Simulation summary

compound & symmetry & system & functional & result \\
\hline
TiSSe & P-3m1 & +2% uniaxial strain along [1-100] & PBE+D3(BJ) & electronic density of states near the Fermi level (within about 0.2 eV) 0.275 states/eV per atom; strain energy per atom 2.666 meV/atom; uniaxial normal stress (compression negative) 2.423 GPa \\
PbZrO$_{3}$ & P4mm & biaxially strained by -0.75% in the (001) plane & HSE06@PBE & calculated band gap E$_{g}$ 3.21 eV \\